Calculated properties

Q: What does harmonic transition-state theory on rev-vdW-DF2 give for SiBr3I* → SiBr2I* + Br* on the Si-terminated Mo3Si(110) surface (remark: this method missed its lab check on barriers; DFT didn't follow the whole path)?
A: The base-10 logarithm of the forward reaction rate constant in s⁻¹ at 200 °C is 12.3, the base-10 logarithm of the forward reaction rate constant in s⁻¹ at 300 °C is 12.3, the base-10 logarithm of the forward reaction rate constant in s⁻¹ at 400 °C is 12.3, the log10 of the reverse reaction rate per site in s⁻¹ at unit coverages and 300 °C is -2.3 and the log10 γ at 300 °C, γ = reaction probability per gas-surface collision is 0.0.

Task: estimate the harmonic transition-state theory on rev-vdW-DF2 result for the reaction Mo(N(CH3)2)4* + O* → Mo(CH3NCH2)(N(CH3)2)3* + OH* on Mo(111) (remark: this method missed its lab check on barriers).
Answer: 200 °C forward rate constant per site at unit coverages, log10(k/s⁻¹) 6.8, 300 °C forward rate constant per site at unit coverages, log10(k/s⁻¹) 7.8, 400 °C forward rate constant per site at unit coverages, log10(k/s⁻¹) 8.5 and log10 of the reverse reaction rate per site in s⁻¹ at unit coverages and 300 °C 4.2

Task: estimate the harmonic transition-state theory on r2SCAN+rVV10//rev-vdW-DF2 result for the reaction CH3NH* → CH3* + NH* on Si-terminated Mo5Si3(110) (remark: the same calculation in rev-vdW-DF2 missed its lab check on barriers).
Answer: base-10 logarithm of the forward reaction rate constant in s⁻¹ at 200 °C -12.5, base-10 logarithm of the forward reaction rate constant in s⁻¹ at 300 °C -7.9, base-10 logarithm of the forward reaction rate constant in s⁻¹ at 400 °C -4.6 and log10 of the reverse reaction rate per site in s⁻¹ at unit coverages and 300 °C -13.0

Q: What does harmonic transition-state theory on RPBE//rev-vdW-DF2 give for the elementary step cyclo[CH2CH2CH2CHCH]_ads → cyclo[CH2CH2CHCHCH]_ads + H_ads at the Si-terminated NiSi2(111) surface?
A: The base-10 logarithm of the forward reaction rate constant in s⁻¹ at 200 °C is 3.9, the base-10 logarithm of the forward reaction rate constant in s⁻¹ at 300 °C is 5.7, the base-10 logarithm of the forward reaction rate constant in s⁻¹ at 400 °C is 6.9, the log10 of the reverse reaction rate per site in s⁻¹ at unit coverages and 300 °C is 7.7 and the log10 γ at 300 °C, γ = reaction probability per gas-surface collision is -10.8.

Q: What does harmonic transition-state theory on r2SCAN+rVV10//rev-vdW-DF2 give for the reaction Al(acac)(CH3)2* → Al(acac)(CH3)* + CH3* on Rh(211) (acac: acetylacetonate) (remark: the same calculation in rev-vdW-DF2 missed its lab check on barriers; an earlier saddle may be higher; the slab's lower magnetic state isn't used)?
A: The base-10 logarithm of the forward reaction rate constant in s⁻¹ at 200 °C is 12.7, the base-10 logarithm of the forward reaction rate constant in s⁻¹ at 300 °C is 12.7, the base-10 logarithm of the forward reaction rate constant in s⁻¹ at 400 °C is 12.6, the log10 of the reverse reaction rate per site in s⁻¹ at unit coverages and 300 °C is 1.6 and the log10 γ at 300 °C, γ = reaction probability per gas-surface collision is 0.0.

Task: estimate the harmonic transition-state theory on optB88-vdW//rev-vdW-DF2 result for the reaction HCl* → Cl* + H* on Si-terminated tetragonal MoSi2(112) precovered with 3.2 Cl per nm² (1.24 nm² cell) (remark: the same calculation in rev-vdW-DF2 missed its lab check on clean surfaces' barriers).
Answer: base-10 logarithm of the forward reaction rate constant in s⁻¹ at 200 °C 9.0, base-10 logarithm of the forward reaction rate constant in s⁻¹ at 300 °C 9.7, base-10 logarithm of the forward reaction rate constant in s⁻¹ at 400 °C 10.1 and log10 of the reverse reaction rate per site in s⁻¹ at unit coverages and 300 °C -0.3

Q: What does harmonic transition-state theory on rev-vdW-DF2 give for Br loss from SiBr2Cl2* to give SiBrCl2* and Br* on Si-terminated C49-TiSi2(021) (a axis shortest, b axis longest) (remark: this method missed its lab check on barriers; the saddle is mainly another motion than the bond's breaking)?
A: The base-10 logarithm of the forward reaction rate constant in s⁻¹ at 200 °C is 7.4, the base-10 logarithm of the forward reaction rate constant in s⁻¹ at 300 °C is 8.3, the base-10 logarithm of the forward reaction rate constant in s⁻¹ at 400 °C is 9.0, the log10 of the reverse reaction rate per site in s⁻¹ at unit coverages and 300 °C is -3.6 and the log10 γ at 300 °C, γ = reaction probability per gas-surface collision is -5.5.

Q: What does harmonic transition-state theory on optB88-vdW//rev-vdW-DF2 give for the reaction Ir(cod)* → Ir(cyclo[CH2CH2CHCHCH2CHCHCH])* + H* on Al/Ir-terminated IrAl(110) (cod: 1,5-cyclooctadiene) (remark: the same calculation in rev-vdW-DF2 missed its lab check on barriers)?
A: The base-10 logarithm of the forward reaction rate constant in s⁻¹ at 200 °C is 2.1, the base-10 logarithm of the forward reaction rate constant in s⁻¹ at 300 °C is 4.0, the base-10 logarithm of the forward reaction rate constant in s⁻¹ at 400 °C is 5.3 and the log10 of the reverse reaction rate per site in s⁻¹ at unit coverages and 300 °C is 4.2.

Q: What does harmonic transition-state theory on rev-vdW-DF2 give for the reaction Ta(N(CH3)2)2N* → Ta(N(CH3)2)N* + N(CH3)2* on N-terminated ε-TaN(10-11) (remark: this method missed its lab check on barriers)?
A: The base-10 logarithm of the forward reaction rate constant in s⁻¹ at 200 °C is 2.5, the base-10 logarithm of the forward reaction rate constant in s⁻¹ at 300 °C is 4.3, the base-10 logarithm of the forward reaction rate constant in s⁻¹ at 400 °C is 5.7 and the log10 of the reverse reaction rate per site in s⁻¹ at unit coverages and 300 °C is 6.7.

Q: What does harmonic transition-state theory on rev-vdW-DF2 give for the reaction cyclo[CCH2CH2CH(O)CHCH2CH2CH]* + O* → cyclo[CCH(O)CH2CH2CCHCH2CH2]* + OH* on Ru(0001) (remark: this method missed its lab check on barriers)?
A: The 200 °C forward rate constant per site at unit coverages, log10(k/s⁻¹) is -0.2, the 300 °C forward rate constant per site at unit coverages, log10(k/s⁻¹) is 2.2, the 400 °C forward rate constant per site at unit coverages, log10(k/s⁻¹) is 3.8 and the log10 of the reverse reaction rate per site in s⁻¹ at unit coverages and 300 °C is 5.9.

Task: estimate the harmonic transition-state theory on optB88-vdW//rev-vdW-DF2 result for the reaction of adsorbed Al(C2H5)3I with adsorbed TiI3 to give adsorbed Al(C2H5)2I and adsorbed Ti(C2H5)I3 on Al-terminated γ-TiAl(110) (remark: the same calculation in rev-vdW-DF2 missed its lab check on barriers; the program warned about an electronic state; only an estimate, as no saddle converged).
Answer: 200 °C forward rate constant per site at unit coverages, log10(k/s⁻¹) 6.7, 300 °C forward rate constant per site at unit coverages, log10(k/s⁻¹) 7.4, 400 °C forward rate constant per site at unit coverages, log10(k/s⁻¹) 7.8 and log10 of the reverse reaction rate per site in s⁻¹ at unit coverages and 300 °C 5.8

Q: What does harmonic transition-state theory on r2SCAN+rVV10//rev-vdW-DF2 give for *CH3N → *CH2N + *H over W(110) (remark: the same calculation in rev-vdW-DF2 missed its lab check on barriers)?
A: The base-10 logarithm of the forward reaction rate constant in s⁻¹ at 200 °C is 8.4, the base-10 logarithm of the forward reaction rate constant in s⁻¹ at 300 °C is 9.1, the base-10 logarithm of the forward reaction rate constant in s⁻¹ at 400 °C is 9.6 and the log10 of the reverse reaction rate per site in s⁻¹ at unit coverages and 300 °C is 6.1.

Q: What does harmonic transition-state theory on rev-vdW-DF2 give for the reaction PtCl2* → PtCl* + Cl* on Si-terminated PtSi(011) (axes b < a < c) (remark: this method missed its lab check on barriers; the surface itself rearranges)?
A: The base-10 logarithm of the forward reaction rate constant in s⁻¹ at 200 °C is 7.8, the base-10 logarithm of the forward reaction rate constant in s⁻¹ at 300 °C is 8.5, the base-10 logarithm of the forward reaction rate constant in s⁻¹ at 400 °C is 9.0 and the log10 of the reverse reaction rate per site in s⁻¹ at unit coverages and 300 °C is 3.1.

Task: estimate the harmonic transition-state theory on optB88-vdW//rev-vdW-DF2 result for *CH2CHCC → *CHCHCC + *H over Cu(111) (remark: the same calculation in rev-vdW-DF2 missed its lab check on barriers).
Answer: base-10 logarithm of the forward reaction rate constant in s⁻¹ at 200 °C -1.2, base-10 logarithm of the forward reaction rate constant in s⁻¹ at 300 °C 1.1, base-10 logarithm of the forward reaction rate constant in s⁻¹ at 400 °C 2.7 and log10 of the reverse reaction rate per site in s⁻¹ at unit coverages and 300 °C 7.1

Q: What does harmonic transition-state theory on rev-vdW-DF2 give for the reaction Ti(NH3)Br2* → Ti(NH2)Br2* + H* on N/Ti-terminated TiN(100) (remark: this method missed its lab check on barriers)?
A: The base-10 logarithm of the forward reaction rate constant in s⁻¹ at 200 °C is 7.3, the base-10 logarithm of the forward reaction rate constant in s⁻¹ at 300 °C is 8.1, the base-10 logarithm of the forward reaction rate constant in s⁻¹ at 400 °C is 8.7 and the log10 of the reverse reaction rate per site in s⁻¹ at unit coverages and 300 °C is 3.7.

Task: estimate the harmonic transition-state theory on rev-vdW-DF2 result for the reaction TiHBr3* → TiBr3* + H* on Al-terminated Al3Ti(110) (remark: this method missed its lab check on barriers).
Answer: base-10 logarithm of the forward reaction rate constant in s⁻¹ at 200 °C 6.4, base-10 logarithm of the forward reaction rate constant in s⁻¹ at 300 °C 7.7 and base-10 logarithm of the forward reaction rate constant in s⁻¹ at 400 °C 8.6

Q: What does harmonic transition-state theory on optB88-vdW//rev-vdW-DF2 give for scission of SiClI3* into SiClI2* and I* on the (100) face of the δ phase of Ni2Si terminated by Ni (axes b < a < c) (remark: the same calculation in rev-vdW-DF2 missed its lab check on barriers; the saddle has no imaginary mode on a rigid slab; the barrier may be too low, as DFT didn't follow the whole path; the saddle is mainly another motion than the bond's breaking)?
A: The base-10 logarithm of the forward reaction rate constant in s⁻¹ at 200 °C is 12.3, the base-10 logarithm of the forward reaction rate constant in s⁻¹ at 300 °C is 12.4, the base-10 logarithm of the forward reaction rate constant in s⁻¹ at 400 °C is 12.4 and the log10 γ at 300 °C, γ = reaction probability per gas-surface collision is 0.0.

Task: estimate the harmonic transition-state theory on optB88-vdW//rev-vdW-DF2 result for *CHCH2CHC → *CCH2CHC + *H over Ir(211) (remark: the same calculation in rev-vdW-DF2 missed its lab check on barriers).
Answer: base-10 logarithm of the forward reaction rate constant in s⁻¹ at 200 °C 10.1, base-10 logarithm of the forward reaction rate constant in s⁻¹ at 300 °C 10.6, base-10 logarithm of the forward reaction rate constant in s⁻¹ at 400 °C 11.0 and log10 of the reverse reaction rate per site in s⁻¹ at unit coverages and 300 °C 4.7

Task: estimate the harmonic transition-state theory on r2SCAN+rVV10//rev-vdW-DF2 result for the reaction Co(CH2CHCH2)* → Co* + CH2CHCH2* on Al/Co-terminated CoAl(110) (remark: the same calculation in rev-vdW-DF2 missed its lab check on barriers; the energy of spin polarization is rev-vdW-DF2's; the program warned about an electronic state; the saddle has no imaginary mode on a rigid slab; may be too high, as its change with spin is borrowed; the slab's lower magnetic state isn't used).
Answer: base-10 logarithm of the forward reaction rate constant in s⁻¹ at 200 °C 4.1, base-10 logarithm of the forward reaction rate constant in s⁻¹ at 300 °C 5.5, base-10 logarithm of the forward reaction rate constant in s⁻¹ at 400 °C 6.4 and log10 of the reverse reaction rate per site in s⁻¹ at unit coverages and 300 °C 7.1

Task: estimate the harmonic transition-state theory on optB88-vdW//rev-vdW-DF2 result for the ring opening of cyclic C6* to a C6* chain on the Al-terminated RuAl(100) surface (chain-C6: a chain of bare carbon atoms, ring-C6: a ring of bare carbon atoms) (remark: the same calculation in rev-vdW-DF2 missed its lab check on barriers).
Answer: base-10 logarithm of the forward reaction rate constant in s⁻¹ at 200 °C 11.1, base-10 logarithm of the forward reaction rate constant in s⁻¹ at 300 °C 11.5, base-10 logarithm of the forward reaction rate constant in s⁻¹ at 400 °C 11.7 and log10(k_rev/s⁻¹) at 300 °C -6.2

Q: What does harmonic transition-state theory on r2SCAN+rVV10//rev-vdW-DF2 give for CH3CH2C* → CH3CHC* + H* on the Al-terminated Al3Ta(110) surface (remark: the same calculation in rev-vdW-DF2 missed its lab check on barriers)?
A: The base-10 logarithm of the forward reaction rate constant in s⁻¹ at 200 °C is 2.8, the base-10 logarithm of the forward reaction rate constant in s⁻¹ at 300 °C is 4.5, the base-10 logarithm of the forward reaction rate constant in s⁻¹ at 400 °C is 5.7 and the log10 of the reverse reaction rate per site in s⁻¹ at unit coverages and 300 °C is 7.2.

Task: estimate the harmonic transition-state theory on r2SCAN+rVV10//rev-vdW-DF2 result for the reaction MoH(NH3)Cp2* → MoH(NH2)Cp2* + H* on Mo/N-terminated β-Mo2N(001) (remark: the same calculation in rev-vdW-DF2 missed its lab check on barriers).
Answer: base-10 logarithm of the forward reaction rate constant in s⁻¹ at 200 °C -1.5, base-10 logarithm of the forward reaction rate constant in s⁻¹ at 300 °C 0.8, base-10 logarithm of the forward reaction rate constant in s⁻¹ at 400 °C 2.5 and log10 of the reverse reaction rate per site in s⁻¹ at unit coverages and 300 °C -5.7

Task: estimate the harmonic transition-state theory on RPBE//rev-vdW-DF2 result for CH2NH(ads) → CH2(ads) + NH(ads) on ScSi(010) (Sc/Si termination, cell axes c < a < b) (remark: the program warned about an electronic state).
Answer: base-10 logarithm of the forward reaction rate constant in s⁻¹ at 200 °C -4.3, base-10 logarithm of the forward reaction rate constant in s⁻¹ at 300 °C -1.3, base-10 logarithm of the forward reaction rate constant in s⁻¹ at 400 °C 0.9, log10 of the reverse reaction rate per site in s⁻¹ at unit coverages and 300 °C 0.1 and log10 γ at 300 °C, γ = reaction probability per gas-surface collision -8.1

Task: estimate the harmonic transition-state theory on RPBE//rev-vdW-DF2 result for the reaction AlCl2I* → AlCl2* + I* on Al-terminated θ-CuAl2(001).
Answer: base-10 logarithm of the forward reaction rate constant in s⁻¹ at 200 °C 9.2, base-10 logarithm of the forward reaction rate constant in s⁻¹ at 300 °C 9.8, base-10 logarithm of the forward reaction rate constant in s⁻¹ at 400 °C 10.2, log10 of the reverse reaction rate per site in s⁻¹ at unit coverages and 300 °C 10.1 and log10 γ at 300 °C, γ = reaction probability per gas-surface collision 0.0